Task: estimate the r2SCAN meta-GGA result for the O(i)–O(i) complex in α-quartz silica (in the q = -2 charge state) (remark: such values missed their lab check).
Answer: initial-state O 1s binding-energy shift from the perfect crystal (one atom 2.9 Å from the defect's centre) -1.56 eV, initial-state O 1s binding-energy shift from the perfect crystal (one atom 3.1 Å from the defect's centre) -2.99 eV, initial-state O 1s binding-energy shift from the perfect crystal (one atom 3.3 Å from the defect's centre) -2.59 eV, initial-state O 1s binding-energy shift from the perfect crystal (one atom 3.4 Å from the defect's centre) -2.20 eV, initial-state O 1s binding-energy shift from the perfect crystal (one atom 3.5 Å from the defect's centre, the 3rd highest in value of 3 sorts there) -2.32 eV and initial-state O 1s binding-energy shift from the perfect crystal (one atom 3.5 Å from the defect's centre, the 2nd highest in value of 3 sorts there) -1.97 eV